{"compound": "Si52N56H16 model of Si-rich a-SiN:H with 13% hydrogen content", "system": "reaction Si-N + HCl → Si-Cl + H-N of one molecule with one Si-N bond, at one 1.76 Å bond picked for a low transition state, with the attacked Si bonded to 3 N and 1 Si, and the leaving N to 3 Si at angles of 106° and 117° to the bond, before the molecule comes", "method": "r2SCAN+rVV10", "remark": "the glass is a bond-switching model", "Bader charge on the attacked Si atom [e]": 2.43, "q_Bader(leaving N) [e]": -2.28}
{"compound": "a-SiC:H with 42 at.% H (modeled as Si40C44H60)", "system": "reaction Si-Si + CH3OH → Si-OCH3 + H-Si of one molecule with one Si-Si bond, at one 2.4 Å bond picked for a low transition state and for a low product, with the attacked Si bonded to 3 C and 1 Si, and the leaving Si to 3 C and 1 Si at angles of 96°, 101° and 118° to the bond, with the molecule beside it, before it reacts", "method": "r2SCAN+rVV10", "remark": "the glass is a bond-switching model", "Bader charge on the attacked Si atom [e]": 2.06, "q_Bader(leaving Si) [e]": 2.02, "Bader charge on the O atom of the molecule [e]": -1.16, "Bader charge q(H) of the transferred atom [e]": 0.60}
{"compound": "non-crystalline SiOₓ of composition x = 1.75 (Si40O70 cell)", "system": "reaction Si-Si + HBr → Si-Br + H-Si of one molecule with one Si-Si bond, at one 2.32 Å bond picked as typical, with the attacked Si bonded to 3 O and 1 Si, and the leaving Si to 2 O and 2 Si at angles of 106°, 106° and 117° to the bond, before the molecule comes", "method": "r2SCAN+rVV10", "remark": "the glass is a bond-switching model", "Bader charge on the attacked Si atom [e]": 2.26, "q_Bader(leaving Si) [e]": 1.89}